First-principles data

monoclinic (P21/c) Hf0.5Zr0.5O2 with Ti on 12.5% of the cation sites, clamped to the polar phase's (001) plane at +2% biaxial strain, in its own lowest orientation, one quasi-random Hf14Zr14Ti4O64 cell by GGA-PBEsol (remark: not checked against measurements) => shortest pseudocubic lattice parameter 5.091 Å, length of the middle pseudocubic axis 5.092 Å, maximum pseudocubic lattice parameter 5.330 Å
Al-doped polar orthorhombic Hf0.5Zr0.5O2 (Pca2₁) with Al on 6.25% of cation sites and charge-compensating vacancies on 1.56% of O sites, on a (001) polar-phase template at -3% epitaxial strain, in its own energetically favored orientation, one Hf15Zr15Al2O63 quasirandom configuration by r²SCAN (remark: not checked against measurements) => shortest pseudocubic lattice parameter 4.879 Å, length of the middle pseudocubic axis 5.103 Å, maximum pseudocubic lattice parameter 5.315 Å
yttrium and niobium co-doped ZrO2, monoclinic P21/c polymorph, 6.25% and 6.25% of cation sites respectively, on a (001) polar-phase template at +2% epitaxial strain, in its own energetically favored orientation, one Zr28Y2Nb2O64 quasirandom configuration by r²SCAN (remark: not checked against measurements) => shortest pseudocubic lattice parameter 5.171 Å, length of the middle pseudocubic axis 5.182 Å, maximum pseudocubic lattice parameter 5.398 Å
tetragonal (P42/nmc) Hf0.5Zr0.5O2 doped with 25 at.% Ce (cation basis), fully relaxed Hf12Zr12Ce8O64 supercell, one special quasi-random structure by GGA-PBEsol => shortest pseudocubic lattice parameter 5.146 Å, length of the middle pseudocubic axis 5.155 Å, maximum pseudocubic lattice parameter 5.239 Å
O-deficient monoclinic Hf0.25Zr0.75O2 (P21/c) with 3.12% of O sites vacant and uncompensated, fully relaxed Zr24Hf8O62 supercell, one special quasi-random structure by GGA-PBEsol (remark: not checked against measurements) => shortest pseudocubic lattice parameter 5.118 Å, length of the middle pseudocubic axis 5.199 Å, maximum pseudocubic lattice parameter 5.283 Å
non-polar Pbcn phase of Hf0.5Zr0.5O2 with 3.12% of the cations replaced by Co and 1.56% of the O sites vacant for charge compensation, fully relaxed Zr16Hf15CoO63 supercell, one special quasi-random structure by r²SCAN (remark: not checked against measurements) => shortest pseudocubic lattice parameter 4.946 Å, length of the middle pseudocubic axis 5.232 Å, maximum pseudocubic lattice parameter 5.720 Å
tetragonal (P42/nmc) ZrO2 with Ca on 6.25% of the cation sites and compensating vacancies on 3.12% of the O sites, stress-free, one quasi-random Zr30Ca2O62 cell by HSE (remark: not checked against measurements; the tetragonal cell is distorted, and is tetragonal only on average) => shortest pseudocubic lattice parameter 5.110 Å, length of the middle pseudocubic axis 5.112 Å, maximum pseudocubic lattice parameter 5.167 Å
antipolar orthorhombic (Pbca) HfO2 with Al on 12.5% of the cation sites and compensating vacancies on 3.12% of the O sites, with the dopants clustered on neighbouring sites, variable-cell relaxation to zero stress, Hf28Al4O62 supercell by r²SCAN (remark: not checked against measurements) => shortest pseudocubic lattice parameter 4.964 Å, length of the middle pseudocubic axis 4.998 Å, maximum pseudocubic lattice parameter 5.196 Å
ZrO2:Y,Sc (antipolar Pbca, Y = 6.25% of cations, Sc = 6.25% of cations, compensating V_O = 3.12% of O sites), fully relaxed Zr28Y2Sc2O62 supercell, one special quasi-random structure by r²SCAN (remark: not checked against measurements) => shortest pseudocubic lattice parameter 5.084 Å, length of the middle pseudocubic axis 5.125 Å, maximum pseudocubic lattice parameter 5.253 Å
monoclinic (P21/c) Hf0.5Zr0.5O2 with uncompensated vacancies on 1.56% of the O sites, stress-free, one quasi-random Hf16Zr16O63 cell by r2SCAN+rVV10 (remark: not checked against measurements) => shortest pseudocubic lattice parameter 5.105 Å, length of the middle pseudocubic axis 5.212 Å, maximum pseudocubic lattice parameter 5.260 Å
polar orthorhombic (Pca21) Hf0.5Zr0.5O2 with Ca on 3.12% of the cation sites and compensating vacancies on 1.56% of the O sites, clamped to the polar phase's (111) plane at -1% biaxial strain, in its own lowest orientation, one quasi-random Zr16Hf15CaO63 cell by r²SCAN (remark: not checked against measurements) => shortest pseudocubic lattice parameter 5.042 Å, length of the middle pseudocubic axis 5.083 Å, maximum pseudocubic lattice parameter 5.244 Å
Sr-doped polar orthorhombic ZrO2 (Pca2₁) with Sr on 3.12% of cation sites and charge-compensating vacancies on 1.56% of O sites, on a (001) polar-phase template at +3% epitaxial strain, in its own energetically favored orientation, one Zr31SrO63 quasirandom configuration by r2SCAN+rVV10 (remark: not checked against measurements) => shortest pseudocubic lattice parameter 4.979 Å, length of the middle pseudocubic axis 5.218 Å, maximum pseudocubic lattice parameter 5.440 Å
tetragonal (P42/nmc) Hf0.5Zr0.5O2 with Sr on 3.12% of the cation sites and compensating vacancies on 1.56% of the O sites, clamped to the polar phase's (111) plane at -3% biaxial strain, in its own lowest orientation, one quasi-random Zr16Hf15SrO63 cell by r²SCAN (remark: not checked against measurements; the tetragonal cell is distorted, and is tetragonal only on average) => shortest pseudocubic lattice parameter 5.124 Å, length of the middle pseudocubic axis 5.134 Å, maximum pseudocubic lattice parameter 5.278 Å
HfO2 with the monoclinic P21/c structure, Tm acceptors on 12.5% of the cation sublattice, O-site vacancies (3.12%) providing charge compensation, fully relaxed Hf28Tm4O62 supercell, one special quasi-random structure by DFT-LDA (remark: not checked against measurements) => shortest pseudocubic lattice parameter 5.095 Å, length of the middle pseudocubic axis 5.148 Å, maximum pseudocubic lattice parameter 5.246 Å
Al/W co-doped tetragonal ZrO2 (P42/nmc) with 12.5% Al and 6.25% W on the cation sites, fully relaxed Zr26Al4W2O64 supercell, one special quasi-random structure by DFT-LDA (remark: not checked against measurements; the tetragonal cell is distorted, and is tetragonal only on average) => shortest pseudocubic lattice parameter 4.995 Å, length of the middle pseudocubic axis 5.006 Å, maximum pseudocubic lattice parameter 5.145 Å
monoclinic (P21/c) ZrO2 with uncompensated vacancies on 3.12% of the O sites, clamped to the polar phase's (001) plane at +2% biaxial strain, in its own lowest orientation, Zr32O62 cell by r2SCAN+rVV10 (remark: not checked against measurements) => shortest pseudocubic lattice parameter 5.149 Å, length of the middle pseudocubic axis 5.164 Å, maximum pseudocubic lattice parameter 5.374 Å
non-polar orthorhombic HfO2 (space group Pbcn) doped with 12.5 cat.% Sn, fully relaxed Hf28Sn4O64 supercell, one special quasi-random structure by r²SCAN (remark: not checked against measurements) => shortest pseudocubic lattice parameter 4.893 Å, length of the middle pseudocubic axis 5.219 Å, maximum pseudocubic lattice parameter 5.735 Å
antipolar Pbca phase of Hf0.5Zr0.5O2 with Cd substituted on 6.25% of the cation sites and 3.12% of the O sites vacant for charge compensation, fully relaxed Hf15Zr15Cd2O62 supercell, one special quasi-random structure by r²SCAN (remark: not checked against measurements) => shortest pseudocubic lattice parameter 5.022 Å, length of the middle pseudocubic axis 5.115 Å, maximum pseudocubic lattice parameter 5.261 Å
Hf0.5Zr0.5O2 with the monoclinic P21/c structure, Sc acceptors on 12.5% of the cation sublattice, O-site vacancies (3.12%) providing charge compensation, on a (001) polar-phase template at 0% epitaxial strain, in its own energetically favored orientation, one Hf14Zr14Sc4O62 quasirandom configuration by DFT-LDA (remark: not checked against measurements) => shortest pseudocubic lattice parameter 5.006 Å, length of the middle pseudocubic axis 5.142 Å, maximum pseudocubic lattice parameter 5.244 Å
Ga-doped polar orthorhombic Hf0.5Zr0.5O2 (Pca2₁) with Ga on 6.25% of cation sites and charge-compensating vacancies on 1.56% of O sites, on a (111) polar-phase template at +1% epitaxial strain, in its own energetically favored orientation, one Hf15Zr15Ga2O63 quasirandom configuration by DFT-LDA (remark: not checked against measurements) => shortest pseudocubic lattice parameter 4.999 Å, length of the middle pseudocubic axis 5.021 Å, maximum pseudocubic lattice parameter 5.211 Å
t-ZrO2:Ba (P42/nmc) with 3.12% Ba on the cation sublattice and 1.56% charge-compensating V_O on the O sublattice, on a (111) polar-phase template at +1% epitaxial strain, in its own energetically favored orientation, one Zr31BaO63 quasirandom configuration by DFT-LDA (remark: not checked against measurements; the tetragonal cell is distorted, and is tetragonal only on average) => shortest pseudocubic lattice parameter 5.073 Å, length of the middle pseudocubic axis 5.090 Å, maximum pseudocubic lattice parameter 5.144 Å
monoclinic (P21/c) Hf0.5Zr0.5O2 with Sb on 18.8% of the cation sites and compensating vacancies on 4.69% of the O sites, stress-free, one quasi-random Hf13Zr13Sb6O61 cell by GGA-PBEsol (remark: not checked against measurements) => shortest pseudocubic lattice parameter 5.173 Å, length of the middle pseudocubic axis 5.195 Å, maximum pseudocubic lattice parameter 5.385 Å
antipolar Pbca phase of HfO2 with Pb substituted on 6.25% of the cation sites and 3.12% of the O sites vacant for charge compensation, fully relaxed Hf30Pb2O62 supercell, one special quasi-random structure by DFT-LDA (remark: not checked against measurements) => shortest pseudocubic lattice parameter 4.933 Å, length of the middle pseudocubic axis 5.041 Å, maximum pseudocubic lattice parameter 5.201 Å
ZrO2:Al,Gd (antipolar Pbca, Al = 3.12% of cations, Gd = 3.12% of cations, compensating V_O = 1.56% of O sites), fully relaxed Zr30AlGdO63 supercell, one special quasi-random structure by DFT-LDA (remark: not checked against measurements) => shortest pseudocubic lattice parameter 4.992 Å, length of the middle pseudocubic axis 5.040 Å, maximum pseudocubic lattice parameter 5.203 Å
tetragonal (P42/nmc) ZrO2 with Ce on 18.8% of the cation sites, stress-free, one quasi-random Zr26Ce6O64 cell by DFT-LDA => shortest pseudocubic lattice parameter 5.098 Å, length of the middle pseudocubic axis 5.101 Å, maximum pseudocubic lattice parameter 5.145 Å
t-Hf0.5Zr0.5O2:Mn (P42/nmc) with 9.38% Mn on the cation sublattice and 4.69% charge-compensating V_O on the O sublattice, fully relaxed Zr15Hf14Mn3O61 supercell, one special quasi-random structure by GGA-PBEsol (remark: not checked against measurements; the tetragonal cell is distorted, and is tetragonal only on average; an electronic state is unsure) => shortest pseudocubic lattice parameter 5.090 Å, length of the middle pseudocubic axis 5.094 Å, maximum pseudocubic lattice parameter 5.096 Å
polar orthorhombic (Pca21) ZrO2 with Sc on 6.25% of the cation sites and compensating vacancies on 1.56% of the O sites, clamped to the polar phase's (001) plane at -2% biaxial strain, in its own lowest orientation, one quasi-random Zr30Sc2O63 cell by r²SCAN (remark: not checked against measurements) => shortest pseudocubic lattice parameter 4.969 Å, length of the middle pseudocubic axis 5.171 Å, maximum pseudocubic lattice parameter 5.299 Å
O-deficient monoclinic Hf0.75Zr0.25O2 (P21/c) with 6.25% of O sites vacant and uncompensated, fully relaxed Hf24Zr8O60 supercell, one special quasi-random structure by r²SCAN (remark: not checked against measurements) => shortest pseudocubic lattice parameter 5.106 Å, length of the middle pseudocubic axis 5.197 Å, maximum pseudocubic lattice parameter 5.266 Å
Si-doped monoclinic (P21/c) HfO2 with 6.25% of the cation sites substituted, the dopants filling adjacent cation planes in turn, normal to the polar phase's c axis, variable-cell relaxation to zero stress, Hf30Si2O64 supercell by r²SCAN (remark: not checked against measurements) => shortest pseudocubic lattice parameter 5.095 Å, length of the middle pseudocubic axis 5.115 Å, maximum pseudocubic lattice parameter 5.342 Å
orthorhombic Pca2₁ Hf0.5Zr0.5O2, on a (111) polar-phase template at -1% epitaxial strain, in its own energetically favored orientation, one Hf16Zr16O64 quasirandom configuration by DFT-LDA (remark: not checked against measurements) => shortest pseudocubic lattice parameter 4.980 Å, length of the middle pseudocubic axis 4.998 Å, maximum pseudocubic lattice parameter 5.173 Å
Ce-doped monoclinic ZrO2 (P21/c) with 6.25% of cation sites substituted, on a (001) polar-phase template at +2% epitaxial strain, in its own energetically favored orientation, one Zr30Ce2O64 quasirandom configuration by DFT-LDA (remark: not checked against measurements) => shortest pseudocubic lattice parameter 5.136 Å, length of the middle pseudocubic axis 5.144 Å, maximum pseudocubic lattice parameter 5.334 Å
antipolar orthorhombic (Pbca) ZrO2 with Ge on 6.25% of the cation sites, clamped to the polar phase's (001) plane at +2% biaxial strain, in its own lowest orientation, one quasi-random Zr30Ge2O64 cell by DFT-LDA (remark: not checked against measurements) => shortest pseudocubic lattice parameter 4.881 Å, length of the middle pseudocubic axis 5.098 Å, maximum pseudocubic lattice parameter 5.333 Å